| Formula | Symmetry | Case | Method | Remark | Result | lab value |
|---|---|---|---|---|---|---|
| VMn2O5 | C2/c | - | r2SCAN+U | - | E_hull (compound itself excluded from the hull) 35 meV atom⁻¹ | - |
| Li7Y3Ag2P6 | P31m | - | DD-r2SCANH with spin-orbit coupling | - | calculated band-gap energy 0.95 eV | - |
| Er2O2CN2 | P-3m1 | - | r²SCAN | - | ρ 7.19 g/cc; E_hull (compound itself excluded from the hull) -65 meV atom⁻¹ | - |
| Mg2GdCa2 | I4/mmm | - | GGA-PBE | - | bulk modulus K 26 GPa | - |
| GeS2 | P4_2/nmc | - | r2SCAN+rVV10 | - | ΔEf -0.37 eV per atom | GeS2 (phase not stated): formation enthalpy -125.4 kJ/mol, or -0.4332 eV/atom (298 K) |
| CuNiCo3Y | P-6m2 | - | r²SCAN | - | largest local moment 1.77 μ_B; net magnetization 0.68 T; magnitude of the spin polarisation of the Fermi-level density of states 62 %; ferromagnetic stabilization energy relative to the lowest competing magnetic order 5.4 meV per magnetic atom | - |
| Ir9Eu2B6 | P6/mmm | - | r²SCAN | - | elastic shear modulus 129 GPa; modulus of elasticity 328 GPa | - |
| Cs3Sb | P6_3/mmc | - | r2SCAN+rVV10 | - | net spin moment 0.00 μB per atom | - |
| Ba3Li4Rb2H11 | I4/mmm | - | GGA-PBE | - | ρ 3.06 g/cc; E_hull (compound itself excluded from the hull) 27 meV atom⁻¹; cohesive energy 2.35 eV per atom; N(EF) 0.05 per eV per atom | - |
| CdTlClF2 | P4mm | - | rev-vdW-DF2 | - | ρ 5.72 g/cc; E_hull (compound itself excluded from the hull) 34 meV atom⁻¹ | - |
| PtPd2GdB | P4mm | - | r²SCAN | - | ΔEf -0.81 eV per atom | - |
| LuNaF4 | P3 | - | r²SCAN | - | calculated band-gap energy 7.95 eV | - |
| Sr2PdAs | Fm-3m | - | r²SCAN | - | ΔEf -0.86 eV per atom | - |
| Mg3ZnS4 | P-43m | - | r2SCANh | - | net spin moment 0.00 μB per atom | - |
| ThMn2O6 | P-31m | - | r²SCAN | - | ΔEf -2.75 eV per atom | - |
| PdMnSi | P-62m | - | r²SCAN | - | ρ 7.34 g/cc; E_hull (compound itself excluded from the hull) 1 meV atom⁻¹; cohesive energy 4.53 eV per atom; N(EF) 0.22 per eV per atom | - |
| NaNiFeF6 | R3 | transition: Curie | r2SCAN+U fit to orders, Monte Carlo | - | Curie point from a fit to magnetic orderings 236 K | - |
| Au4Pd3Tb | P-42m | - | r²SCAN | 4f moments left out | net spin moment 0.00 μB per atom | - |
| Ca2BCN | Cm | - | r²SCAN | - | clamped-ion permittivity ε∞ computed with the r2SCAN functional 5.83 | - |
| CsHoS2 | P63/mmc | - | the free ion's multiplets | - | μ_eff (free f ion, 300 K) 10.5 μ_B | - |
| CrRh3 | P63/mmc | - | r²SCAN | - | average volume per atom 13.5 Å³/atom | - |
| AuNaTe2 | P4/mbm | - | r2SCAN+rVV10 | - | ρ 6.70 g/cc; E_hull (compound itself excluded from the hull) 47 meV atom⁻¹; cohesive energy 2.91 eV per atom | - |
| AgLuOSe | Ibca | - | HSE | - | calculated smallest direct gap 2.49 eV | - |
| CoF3 | P42/mnm | - | r2SCAN+U | - | calculated band-gap energy 2.57 eV | - |
| MnBF5 | C2/c | - | r2SCAN+U | - | largest local moment 4.12 μ_B; net magnetization 0.00 T; ferromagnetic stabilization energy relative to the lowest competing magnetic order -11 meV per magnetic atom | - |
| Lu3Ni3Ga8 | Immm | - | r²SCAN | - | average volume per atom 16.3 Å³/atom | - |
| SnRaSe2 | Pm | no spin | vdW-DF-cx | - | calculated smallest direct gap 0.78 eV | - |
| Co2BaO4 | C2 | - | r2SCAN+U | - | ρ 4.79 g/cc | - |
| SrVO3Cl | Pnma | - | r²SCAN | - | average volume per atom 15.4 Å³/atom | - |
| KNbTe2 | P63/mmc | - | r²SCAN | - | average volume per atom 28.4 Å³/atom | - |
| CrCsF3 | Cc | - | r2SCAN+rVV10 | - | net spin moment 0.00 μB per atom | - |
| CuTl2F4 | P2_1/c | - | r²SCAN | - | average volume per atom 17.6 Å³/atom | - |